First-principles data

Compound	Symmetry	Case	Functional	Remark	Result
monoclinic hafnia	-	interstitial carbon atom (C_i), charge +4, atom: Hf with 7 O at 2.06 to 2.27 Å and 1 C at 2.66 Å, 2.7 Å from the defect	PBEsol ΔSCF on r2SCAN geometries	such values missed their lab check, which had only other elements; the frozen core may make Hf's shifts 10 to 20% too large	change in hafnium 4f binding energy from its perfect-crystal value 1.06 eV
m-HfO2(001)/a-SiO2 heterostructure	-	Hf atom (bonded to 2 H at 2.02 Å and 6 O at 2.10 to 2.40 Å; bonded to the added H; 1.4 Å into the monoclinic HfO2 from the interface) at an O vacancy with added 2 H (charge 0; 1.2 Å into the monoclinic HfO2 from the interface) in a stack	PBEsol ΔSCF on HSE06 geometries	atoms' shifts narrowly missed their lab check; one small model of the interface; the frozen core made Hf's shifts 21% too large in test molecules	defect-induced shift in the Hf 4f binding energy of the same atom -0.18 eV; initial-state Hf 4f binding energy shift relative to the same atom in the defect-free structure 0.03 eV; core-hole screening contribution to the Hf 4f shift with respect to the same atom in the absence of the defect -0.21 eV
ordered Hf0.5Zr0.5O2	Pc	gold-on-hafnium substitution (Au_Hf), polar orthorhombic phase, Hf and Zr in alternate (001) planes, charge -1, atom: Hf with 8 O at 2.03 to 2.48 Å, 4.8 Å from the defect	r2SCAN ΔSCF	such values missed their lab check, which had only other elements; the frozen core may make Hf's shifts 10 to 20% too large	change in hafnium 4f binding energy from its perfect-crystal value -0.13 eV; initial-state term of ΔEB(Hf 4f) (defective minus perfect crystal) -0.08 eV; final-state contribution to the Hf 4f core-level shift relative to the perfect crystal -0.05 eV
a-HfO2/a-Al2O3 stack	-	Hf atom (bonded to 6 O at 2.08 to 2.76 Å and 1 Al at 3.09 Å; 2.1 Å from the defect's centre; 0.4 Å into the amorphous HfO2 from the interface) at an O vacancy (charge -2; 0.5 Å into the amorphous Al2O3 from the interface) in a stack	r2SCAN ΔSCF on HSE06 geometries	atoms' shifts narrowly missed their lab check; one small model of the interface; the frozen core made Hf's shifts 21% too large in test molecules	Hf 4f core-level shift with respect to the mean binding energy in the interior of a-HfO2 without the defect -1.34 eV